First-principles data

Within HSE06, a neutral rhodium antisite on the bismuth site (RhBi) (site 3 of 4) in tetragonal Y4Rh3Bi8 (P-4m2) (supercell size: 30 atoms) is found to have a density of states within about 0.4 eV of the Fermi energy of 0.570 states/eV per atom.
Within HSE06, Al substituting for Si (site 3 of 3) in La2MnIr3Si4 (C222) (1 in 12) is found to have a density of states within about 0.4 eV of the Fermi energy of 0.465 states/eV per atom, a spin polarization P close to the Fermi level of 2.67 %, a total magnetic moment per cell of 11.73 Bohr magnetons and a maximum spin magnetic moment on a single atom of 4.090 Bohr magnetons.
Within LDA, a neutral Ru vacancy in Ru2IrSi3 (P4/mmm) (24-atom cell) is found to have a density of states within about 0.4 eV of the Fermi energy of 0.409 states/eV per atom.
A neutral niobium antisite on the molybdenum site (Nb_Mo) in cubic Nb2VMo (Fm-3m) (supercell size: 32 atoms) was studied in r2SCAN, where its density of states within about 0.4 eV of the Fermi energy equals 1.239 states/eV per atom.